Calculated properties

At the DFT (PBEsol) level, WSiGe(010) surface (space group No. 59) (film 4.0 angstroms in thickness) shows a density of states within about 0.2 eV of the Fermi energy of 1.089 states/eV per atom.

At the vdW-DF-C09 level, the (111) surface of MnCo3 (space group Pm-3m) (3.9 Å film) (remark: doubtful) shows a density of states within about 0.2 eV of the Fermi energy of 2.212 states/eV per atom.

At the DFT (PBE) level, PdCoOSe(112̄0) surface (space group No. 160) (film 4.8 angstroms in thickness) shows a density of states within about 0.2 eV of the Fermi energy of 1.071 states/eV per atom.

At the r2SCAN meta-GGA level, antimony arsenide(112̄0) surface (space group No. 160) (film 18.3 angstroms in thickness) shows a density of states within about 0.2 eV of the Fermi energy of 0.171 states/eV per atom.

According to DFT-LDA, zirconium monogermanide(001) surface (space group No. 225) (film 5.4 angstroms in thickness) has a density of states within about 0.2 eV of the Fermi energy of 0.422 states/eV per atom.

According to LDA (VWN), CoNi(110) surface (space group No. 123) (film 6.9 angstroms in thickness) has a density of states within about 0.2 eV of the Fermi energy of 1.412 states/eV per atom, a spin polarization P close to the Fermi level of -73.85 % and a highest spin magnetic moment among all atomic sites of 1.811 Bohr magnetons.

At the rev-vdW-DF2+U level, corundum vanadium(III) oxide (remark: doubtful) shows a density of states within about 0.2 eV of the Fermi energy of 0.082 states/eV per atom and a spin polarization P close to the Fermi level of 100 %.

At the DFT (PBE) level, the (110) surface of TaMn2Al (space group Fm-3m) (8.4 Å film) shows a density of states within about 0.2 eV of the Fermi energy of 0.843 states/eV per atom, a spin polarization P close to the Fermi level of -26.70 % and a highest spin magnetic moment among all atomic sites of 2.828 Bohr magnetons.

According to DFT (PBEsol), a (001) thin film of CuAsS (around 11 angstroms thick, outermost arsenic swapped out for silver) (remark: doubtful) has a density of states within about 0.2 eV of the Fermi energy of 0.093 states/eV per atom.

At the DFT (PBE) level, Ti₂AgZn (space group No. 123) shows a density of states within about 0.2 eV of the Fermi energy of 0.983 states/eV per atom, a Fermi velocity averaged over the Fermi surface of 3.462 10⁵ m/s, a spin polarization P close to the Fermi level of -13.75 % and a highest spin magnetic moment among all atomic sites of 0.724 Bohr magnetons.

At the PW91 level, TiMoC₂ (space group No. 166) shows a density of states within about 0.2 eV of the Fermi energy of 0.342 states/eV per atom and a Fermi velocity averaged over the Fermi surface of 5.111 10⁵ m/s.

According to DFT (PBEsol), MgAl₂(0001) surface (space group No. 164) (film 14.3 angstroms in thickness) has a density of states within about 0.2 eV of the Fermi energy of 0.402 states/eV per atom.

According to DFT (PBE), tungsten(111) surface (film 12.9 angstroms in thickness) has a density of states within about 0.2 eV of the Fermi energy of 0.624 states/eV per atom.

According to PBE+D3(BJ), an atomically thin sheet of ZrSeTe (space group No. 156) (5-layer slab) has a density of states within about 0.2 eV of the Fermi energy of 0.253 states/eV per atom.

According to r2SCAN meta-GGA, low-temperature LaIr₂Si₂(100) surface (film 8.3 angstroms in thickness) has a density of states within about 0.2 eV of the Fermi energy of 0.386 states/eV per atom.

According to DFT-LDA, CaAg(100) surface (space group No. 63) (film 4.0 angstroms in thickness) has a density of states within about 0.2 eV of the Fermi energy of 0.414 states/eV per atom.

According to DFT (PBE), 4H-copper has a density of states within about 0.2 eV of the Fermi energy of 0.312 states/eV per atom and a Fermi velocity averaged over the Fermi surface of 9.812 10⁵ m/s.

According to DFT (PBEsol), alpha-titanium monoxide (space group No. 12) has a density of states within about 0.2 eV of the Fermi energy of 0.393 states/eV per atom.

According to WC, α-zirconium(0001) surface (film 10.2 angstroms in thickness) has a density of states within about 0.2 eV of the Fermi energy of 1.545 states/eV per atom.

At the r2SCAN meta-GGA level, a (100) film of LiAl3 (about 10 Å thick, with Pb for the outermost Al) shows a density of states within about 0.2 eV of the Fermi energy of 0.368 states/eV per atom.

At the PW91 level, the (111) surface of Co3Cu (space group Pm-3m) (6.1 Å film) shows a density of states within about 0.2 eV of the Fermi energy of 0.923 states/eV per atom and a highest spin magnetic moment among all atomic sites of 1.818 Bohr magnetons.

At the r2SCAN meta-GGA level, NbRh(110) surface (space group No. 123) (film 8.0 angstroms in thickness) shows a density of states within about 0.2 eV of the Fermi energy of 1.122 states/eV per atom.

According to DFT (PBEsol), Ca2CuO3 (space group Immm) has a density of states within about 0.2 eV of the Fermi energy of 0.116 states/eV per atom.

At the DFT (PBEsol) level, cubic palladium diselenide(111) surface (film 3.6 angstroms in thickness) shows a density of states within about 0.2 eV of the Fermi energy of 1.002 states/eV per atom.

According to DFT (PBEsol), PtAu₂Cu₉(0001) surface (space group No. 164) (film 19.2 angstroms in thickness) (remark: doubtful) has a density of states within about 0.2 eV of the Fermi energy of 0.349 states/eV per atom.

At the DFT (PBEsol) level, tetragonal rutile vanadium dioxide(100) surface (film 11.3 angstroms in thickness) shows a density of states within about 0.2 eV of the Fermi energy of 0.641 states/eV per atom.

According to DFT-LDA, an atomically thin sheet of Sc₂SeTe₂ (space group No. 166) (3-layer slab) has a density of states within about 0.2 eV of the Fermi energy of 0.132 states/eV per atom.

According to r2SCAN+rVV10, the (10-10) surface of delta′-NbN (space group P63/mmc) (10.1 Å film) has a density of states within about 0.2 eV of the Fermi energy of 0.385 states/eV per atom.

At the DFT (PBEsol) level, TiNiSi2 (space group Pmn21) shows a density of states within about 0.2 eV of the Fermi energy of 0.372 states/eV per atom.

According to DFT (PBEsol), CsCl-type iron rhodium(110) surface (film 6.3 angstroms in thickness) (remark: doubtful) has a density of states within about 0.2 eV of the Fermi energy of 0.921 states/eV per atom.

According to PBE+D4, CuSi₂P₃(112̄0) surface (space group No. 156) (film 7.5 angstroms in thickness) has a density of states within about 0.2 eV of the Fermi energy of 0.485 states/eV per atom.

At the DFT (PBEsol) level, rhombohedral antimony(101̄1) surface (space group No. 166) (film 7.2 angstroms in thickness) shows a density of states within about 0.2 eV of the Fermi energy of 0.152 states/eV per atom.